CdAl2SiP4 (space group Pmn2_1) by r2SCAN → average volume per atom 21 Å³ per atom
CuSc31Se32S16 (space group C2/m) by r2SCANh → average volume per atom 23 Å³ per atom